Computed values

Calculations on Ba₂ZnBi₂ (011) [Ibam] covered by PbS (111) [Fm-3m] with r²SCAN+rVV10 yield an ideal work of separation of 0.581 J/m², a shortest distance across the interface of 2.64 Å and a potential step due to the interface dipole of 0.155 eV.
Calculations on Rh (100) [Fm-3m] covered by TaN (10-10) [P-6m2] with r²SCAN+rVV10 yield an ideal work of separation of 3.57 J/m², a shortest distance across the interface of 2.05 Å and a ΔΦ (film relative to the substrate) of 0.244 eV.
With r²SCAN+rVV10, we obtain for Cu (100) [Fm-3m] covered by TiGe₂ (111) [Fddd], coincidence cell 4 an ideal work of separation of 2.67 J/m², a shortest distance across the interface of 2.29 Å and a ΔΦ (film relative to the substrate) of -0.169 eV.
With r²SCAN+rVV10, we obtain for Pm-3n Nb3Au(111) on R-3m Bi2Te3(0001) (remark: this method failed a lab check: work of separation) an ideal work of separation of 2.18 J/m².
With r²SCAN+rVV10, we obtain for MgO (100) [Fm-3m] covered by ZnTe (110) [F-43m] an ideal work of separation of 0.249 J/m², a shortest distance across the interface of 3.27 Å and a potential step due to the interface dipole of 0.234 eV.
With r²SCAN+rVV10, we obtain for HfIr₃ (111) [Pm-3m] covered by ZrB₂ (0001) [P6/mmm] an ideal work of separation of 5.88 J/m², a shortest distance across the interface of 2.22 Å and a ΔΦ (film relative to the substrate) of 1.23 eV.
Calculations on P21/m ZrTe3(001) on Ia-3d Y3Al5O12(100) with r²SCAN+rVV10 (remark: this method failed a lab check: work of separation) yield an ideal work of separation of 0.460 J/m².
With r²SCAN+rVV10, we obtain for HfGe₂ (010) [Cmcm] covered by Ca (110) [Fm-3m], coincidence cell 2 an ideal work of separation of 2.37 J/m², a shortest distance across the interface of 2.98 Å and a ΔΦ (film relative to the substrate) of -2.23 eV.
With r²SCAN+rVV10, we obtain for Ti (10-10) [P6₃/mmc] covered by YSi₂ (103) [I4₁/amd] an ideal work of separation of 3.41 J/m², a shortest distance across the interface of 2.48 Å and a ΔΦ (film relative to the substrate) of 0.327 eV.
Calculations on YPd₃ (111) [Pm-3m] covered by Sb (0001) [R-3m] with r²SCAN+rVV10 yield an ideal work of separation of 1.64 J/m², a shortest distance across the interface of 2.57 Å and a ΔΦ (film relative to the substrate) of 0.214 eV.
Calculations on MnF₂ (110) [P4₂/mnm] covered by Si₂CN₄ (100) [Aea2] with r²SCAN+rVV10 yield an ideal work of separation of 0.826 J/m², a shortest distance across the interface of 1.64 Å and a potential step due to the interface dipole of -0.878 eV.
With r²SCAN+rVV10, we obtain for InSe (0001) [R3m] covered by PdCu₃ (111) [Pm-3m] (remark: this method failed a lab check: work of separation) an ideal work of separation of 0.856 J/m².
Calculations on Y₂Ti₂O₇ (110) [Fd-3m] covered by Na₂Te (110) [Fm-3m] with r²SCAN+rVV10 yield an ideal work of separation of 0.627 J/m², a shortest distance across the interface of 2.28 Å and a potential step due to the interface dipole of 0.586 eV.
Calculations on SiSe₂ (010) [Ibam] covered by NbRuSb (100) [F-43m] with r²SCAN+rVV10 yield an ideal work of separation of 1.68 J/m², a shortest distance across the interface of 2.25 Å and a potential step due to the interface dipole of -0.668 eV.
Calculations on La₂GeI₂ (0001) [R-3m] covered by Au (111) [Fm-3m] with r²SCAN+rVV10 (remark: this method failed a lab check: work of separation) yield an ideal work of separation of 0.406 J/m².
Calculations on Fm-3m Pt(111) on Fd-3m YNi2(110), fit 4 with r²SCAN+rVV10 yield an ideal work of separation of 4.41 J/m², a shortest distance across the interface of 2.38 Å and a ΔΦ (film relative to the substrate) of 2.08 eV.
With r²SCAN+rVV10, we obtain for NiO (100) [Fm-3m] covered by AlInP₂ (001) [P-4m2] [zincblende (100)] an ideal work of separation of 1.08 J/m², a shortest distance across the interface of 2.20 Å and a potential step due to the interface dipole of 0.265 eV.
Calculations on matlockite-structured LaOBr (001) with a Ru (0001) overlayer with r²SCAN+rVV10 (remark: this method failed a lab check: a work of adhesion's change between two substrates) yield an ideal work of separation of 0.550 J/m², an adhesion work (no more than twice the surface energy of the metal) of 0.551 J/m² and a contact angle of 146 deg.
With r²SCAN+rVV10, we obtain for AlInP₂ (100) [P-4m2] [zincblende (110)] covered by Ni₃P (100) [I-4] (remark: this method failed a lab check: work of separation) an ideal work of separation of 1.97 J/m².
Calculations on TaS₂ (0001) [P6₃/mmc] covered by Na (111) [Im-3m] with r²SCAN+rVV10 yield an ideal work of separation of 1.60 J/m², a shortest distance across the interface of 2.62 Å and a ΔΦ (film relative to the substrate) of -3.44 eV.
With r²SCAN+rVV10, we obtain for La₂O₃ (110) [Ia-3] covered by Ba₂CaWO₆ (112) [I4/m] an ideal work of separation of 1.34 J/m², a shortest distance across the interface of 2.27 Å and a potential step due to the interface dipole of 0.794 eV.
Calculations on CdS (100) [F-43m] covered by CrN (100) [Fm-3m] with r²SCAN+rVV10 yield an ideal work of separation of 0.983 J/m², a shortest distance across the interface of 2.27 Å and a potential step due to the interface dipole of -0.0535 eV.
With r²SCAN+rVV10, we obtain for CuInTe₂ (001) [I-42d] covered by YCuO₂ (11-22) [P6₃/mmc] an ideal work of separation of 1.01 J/m², a shortest distance across the interface of 2.07 Å and a potential step due to the interface dipole of -1.27 eV.
Calculations on Si₂CN₄ (100) [Aea2] covered by Cu₂CdSiTe₄ (110) [I-42m] with r²SCAN+rVV10 yield an ideal work of separation of 0.448 J/m², a shortest distance across the interface of 1.91 Å and a potential step due to the interface dipole of -0.129 eV.